DFT results

an unsupported (010) nanosheet comprising 3 cationic layers of orthorhombic Pca21-HfO<sub>2</sub> (bulk polarization along c, pristine surfaces) was studied in LDA on r2SCAN+rVV10 geometries (remark: not checked against measurements; it may have no barrier to the lower form; only metastable), where its surface energy σ (mean of both faces) equals 2.53 J/m², its energy measured from that of the bulk P21/c monoclinic structure equals 1432.6 meV per cation and its absolute difference in E<sub>vac</sub> between the top and bottom surfaces equals 0.25 eV. Within B2GP-PLYP-D3(BJ)//ωB97X-D3(BJ), gas-phase BH<sub>3</sub>(NH<sub>3</sub>) fragmentation yielding BH<sub>3</sub> and NH<sub>3</sub> (remark: not checked against measurements) is found to have an energy required to break the bond at T = 0 K of 1.09 eV. The reaction Al(CH3)* + 2 F* → Al vacancy + AlF2(CH3)(g) at a top Al atom (originally bonded to 5 F) on AlF<sub>3</sub> in amorphous form (1.39 nm² surface cell) was studied in RPBE//r2SCAN+rVV10 (remark: not checked against measurements; one site of one small amorphous model), where its E<sub>des</sub> of the etch product equals 2.25 eV. Within PBE0-D3(BJ)//ωB97X-D3(BJ), the gas-phase dissociation ZrMeCl2 → ZrMeCl + Cl (remark: not checked against measurements; a ground state's spin is unsure) is found to have an energy required to break the bond at T = 0 K of 5.31 eV. A C atom (in C3H6O2; bonded to 2 O and C, and to Si of the surface) of reacted EtCOOH (inserted into a surface Si-Si bond) on Si(100)-(2×1), with one H on each dimer atom (coverage 0.85 per nm²) was studied in HSE06 ΔSCF on r2SCAN+rVV10 geometries (remark: other products may be lower), where its binding energy E<sub>b</sub> of the carbon 1s level with respect to the vacuum level of the surface without adsorbates (calibrated to one measured line) equals 291.92 eV. Within LAK on r2SCAN geometries, an In atom (bonded to 6 O; 3.42 Å from the defect) at an O vacancy holding one H (charge +1; as H on metal; the missing O was bonded to 3 In; nearest metals In at 2.0 Å, In at 2.1 Å, In at 2.5 Å, Ga at 3.2 Å and In at 3.5 Å) in a-In-Ga-O (cation ratio In:Ga = 1:1) (remark: such values missed their lab check, which had only other elements; a learned potential made the glass) is found to have a ¹¹⁵In quadrupolar coupling constant C_Q of -429 MHz. Within rev-vdW-DF2, the transition state for diffusion of O into the Al-terminated Al3Ti(110) surface (1.4 O atoms/nm², between its most stable site up to 2.15 Å deep and that 2.15 to 5 Å deep) is found to have a maximal displacement magnitude among host atoms of 0.28 Å and a host strain energy E<sub>strain</sub> of 0.65 eV. cyclo[CH(SiH3)CHCHCHCH] adsorbed on Si-terminated tetragonal MoSi2(112) was studied in detailed balance with unit sticking on r2SCAN+rVV10//rev-vdW-DF2 (remark: the same calculation in rev-vdW-DF2 missed its lab check on binding energies), where its log₁₀ of the desorption rate coefficient in s⁻¹ at 200 °C equals -0.1, its log₁₀ of the desorption rate coefficient in s⁻¹ at 300 °C equals 3.1 and its log₁₀ of the desorption rate coefficient in s⁻¹ at 400 °C equals 5.4. N<sub>2</sub>O on clean W(110) (coverage 0.88 per nm², reacted: split into N2 (on W) and O (on W), 1 N-O bond opened) was studied in rev-vdW-DF2 (remark: the same calculation in r2SCAN+rVV10 missed its lab check; other products may be lower), where its reactive adsorption energy E<sub>ads</sub> vs. gas-phase adsorbate (more negative = stronger binding) equals -6.21 eV. Al<sub>0.75</sub>Sc<sub>0.25</sub>N with dual cation substitution by Ca (2.08%) and Hf (2.08%) in the layered-hexagonal (h-BN-type) phase, layers held planar (fully relaxed Al<sub>34</sub>Sc<sub>12</sub>HfCaN<sub>48</sub> supercell, one special quasi-random structure) was studied in r2SCAN+rVV10 (remark: not checked against measurements), where its lattice constant a equals 3.417 Å and its c lattice parameter equals 4.283 Å. Within HISS, the Cl-for-O substitution in amorphous In-Zn oxide with 1 In to every 1 Zn (at an O site originally bonded to Zn at 1.96 Å, In at 2.09 Å, In at 2.14 Å, Zn at 2.22 Å, Fermi level at the conduction band minimum, against ½Cl2 and ½O2) (remark: a learned potential made the glass; not checked against measurements; one site in one model; includes a lasting rearrangement of the glass) is found to have a formation energy in charge state -1 of 3.12 eV. An O atom (neighbours Ga at 1.90 Å (which has 5 O), Zn at 1.99 Å (4 O), Zn at 2.03 Å (4 O), In at 2.61 Å (6 O)) in amorphous oxide with a metal composition of In:Ga:Zn = 2:1:3 (defect-free, melt-quenched sample 1) was studied in r2SCAN ΔSCF (remark: not checked against measurements; a learned potential made the glass), where its O 1s XPS binding energy shift vs. the mean over O atoms in the defect-free film equals 0.09 eV. Within DD-r2SCAN, Au replacing Si in alpha-quartz silicon(IV) oxide [P3<sub>2</sub>21, #154] (total magnetization (μB): 2 for q = +1, 1 for q = 0) (remark: from an extrapolated curve; such barriers missed their lab check, and real ones can be far lower) is found to have a classical barrier to hole trapping by the defect in charge state 0, from configuration-coordinate curves of 0.37 eV. gaseous SbH2(NMe2) (name: (dimethylamido)dihydridoantimony) was studied in PBE0-D3(BJ)//ωB97X-D3(BJ) (remark: not checked against measurements), where its vertical IP equals 8.16 eV and its first adiabatic ionization energy equals 7.43 eV. Within r²SCAN, Co replacing Cd in zinc-blende cadmium monosulfide is found to have a nearest-neighbor Co-S distance (charge state +1) of 2.28 Å, an off-center displacement of Co (charge state +1) of 0.02 Å, a nearest-neighbor Co-S distance (charge state 0) of 2.34 Å and an off-center displacement of Co (charge state 0) of 0.03 Å. Within r2SCAN+rVV10, the reaction Si-C + H2O → Si-OH + H-C of one molecule with one Si-C bond in hydrogenated amorphous silicon carbide (a-SiC:H, 42 at.% H, Si<sub>40</sub>C<sub>44</sub>H<sub>60</sub> cell) (one representative site: d(Si–C) = 1.88 Å, attacked Si neighbors 4 C, leaving C neighbors 2 H + 2 Si, ∠Si–C–X = 107°, 108°, 111° from this bond) (remark: barely checked against measurements; the glass is a bond-switching model; probably about 0.2 eV too low, to judge by coupled cluster on molecules) is found to have an E(TS) − E(free molecule) − E(empty glass) of 2.50 eV and an E<sub>act</sub> with respect to the molecule's most favorable state next to the bond of 2.94 eV. Within TASK, a single oxygen vacancy with an added NH unit near the amorphous HfO<sub>2</sub>/amorphous InGaZn<sub>4</sub>O<sub>7</sub> heterointerface (at a depth of 0.6 Å in amorphous InGaZn<sub>4</sub>O<sub>7</sub> from interface 1) (remark: one site in one model; a metastable level in HSE06; the passivant doesn't stay bonded at the defect; the same calculation in HSE06 missed its lab check) is found to have a +3/+2 trap level above the valence band edge of amorphous InGaZn<sub>4</sub>O<sub>7</sub> of 1.05 eV. As on N's site in Si2ON2 [Cmc21] was studied in r²SCAN, where its nearest-neighbor As-N distance (charge state +2) equals 2.22 Å, its off-center displacement of As (charge state +2) equals 1.42 Å, its nearest-neighbor As-Si distance (charge state +1) equals 2.20 Å, its off-center displacement of As (charge state +1) equals 0.90 Å, its nearest-neighbor As-Si distance (charge state 0) equals 2.19 Å and its off-center displacement of As (charge state 0) equals 1.08 Å. Within HSE06 (relaxed in HSE06), a single F-for-O substitution in amorphous-phase Ga<sub>2</sub>O<sub>3</sub> (on a fourfold-coordinated O site with Ga neighbors at 1.86, 1.94, 2.05 and 2.08 Å in the defect-free host) (remark: a learned potential made the glass; not checked against measurements; one site in one model; a lower form of another sort isn't counted) is found to have a V_O filling energy per ½F<sub>2</sub> (charge 0 vacant, +1 occupied, ε<sub>F</sub> at the CBM, negative if energy is released) of -3.19 eV and a V_O filling energy per ½F<sub>2</sub> (charge +2 vacant, +1 occupied, ε<sub>F</sub> at the CBM, negative if energy is released) of -4.45 eV. the gas-phase reaction Al(C2H5)2Cp → Al(C2H5)(CH2)Cp + CH3 was studied in optB88-vdW//PBE0-D3(BJ) (remark: not checked against measurements), where its ΔH<sub>r</sub>(T = 298 K) equals 333.3 kJ/mol. Within ωB97M-V//ωB97X-D3(BJ), gaseous VCl⁻ (anion of: vanadium monochloride) is found to have a ground-state multiplicity of 4. A Cl atom (bonded to Si of the surface) of reacted ClF3 (split into Cl (on Si) and 3 × F (on Si)) on bare Pnma-NiSi(010) (shortest cell edge along b) (adsorbed at an areal density of 0.89/nm²) was studied in PBEsol ΔSCF on r2SCAN+rVV10 geometries (remark: its lab check passed, but had no case like this; the thin slab distorts; the surface is metastable, as it has a lower form; other products may be lower), where its Cl 2p3/2 BE (vs. E<sub>F</sub>, one-point calibration to experiment) equals 198.42 eV. Within r²SCAN, a Ga atom (bonded to 4 O; 3.96 Å from the defect) at an O vacancy (charge 0; the missing O was bonded to 2 Ga and 2 Zn; nearest metals Zn at 1.6 Å, Ga at 1.6 Å, Zn at 2.2 Å, Ga at 2.3 Å and Ga at 3.2 Å) in a-Ga-Zn-O (cation ratio Ga:Zn = 5:1) (remark: such values missed their lab check; a learned potential made the glass) is found to have a ⁷¹Ga quadrupole coupling constant (C_Q) of 9.9 MHz and a η<sub>Q</sub> of 0.56. Within scalar-relativistic CCSD(T), a two-atom system of uncharged Sc and As in free space (lowest state found, impact parameter b = 0, vs. E<sub>cm</sub>) (remark: not checked against measurements; less sure, as one determinant describes the pair poorly) is found to have a minimum interatomic separation R<sub>min</sub> in a collision at 30 eV of 1.307 Å.